DFT results

| Compound | Space group | Functional | Remark | Net magnetic moment [μB/atom] |
|---|---|---|---|---|
| Cu₃TaTe₄ | P3m1, No. 156 | r²SCAN+rVV10 | the magnetic order is undecided | 0.06 |
| Ta₂TcB₂ | P4/mbm, No. 127 | DFT-r2SCAN | - | 0.00 |